r²SCAN ΔSCF on r²SCAN+rVV10 geometries gives a surface Ta atom (bonded to 5 N, and to Cl of the adsorbate; 0.6 Å below the adsorbate-free surface's top heavy atom; one of 4 alike) beside intact adsorbed HfCl4 on distorted, bare (100) slab of cubic TaN (surface coverage 0.65 nm⁻²) (remark: its lab check passed, but had no case like this; the thin slab distorts; the surface is metastable, as it has a lower form; the slab is probably too thin, so it may be 0.4 eV off) a Ta 4f7/2 binding energy shift relative to the substrate peak of -0.22 eV, an initial-state Ta 4f7/2 chemical shift referenced to the substrate signal of -0.31 eV and a final-state contribution to the Ta 4f7/2 core-level shift relative to the substrate peak of 0.09 eV.
PBEsol ΔSCF on r²SCAN+rVV10 geometries gives a Ta atom (in C10H31N5Ta; bonded to 5 N, and to O of the surface) of reacted Ta(NMe2)5 (turned into C10H31N5Ta (with H from the slab, on O)) on a-Al2O3 functionalized with OH at 7.2 groups/nm² (surface coverage 0.45 nm⁻²) (remark: not checked against measurements; one small patch, and a learned potential made the glass; the surface is metastable, as it has a lower form; other products may be lower; less sure for a transition metal in a compound) a core-level Ta 4f7/2 binding-energy shift (relative to Ta bonded to 5 N in gaseous Ta(NMe2)5) of 0.38 eV.
r²SCAN ΔSCF on r²SCAN+rVV10 geometries predicts that a Ta atom (bonded to 5 Cl, and to O of the surface) of intact adsorbed TaCl5 on (101) surface of α-cristobalite SiO2 with a single-silanol density of 4.9 nm⁻² (surface coverage 0.61 nm⁻²) (remark: not checked against measurements; less sure for a transition metal in a compound) has a ΔBE(Ta 4f7/2) vs. gas-phase TaCl5 (reference Ta bonded to 5 Cl) of -0.81 eV, an initial-state Ta 4f7/2 chemical shift referenced to Ta bonded to 5 Cl atoms in the free TaCl5 molecule of -0.08 eV and a screening term in ΔEB(Ta 4f7/2) relative to Ta bound to 5 Cl in TaCl5(g) of -0.73 eV.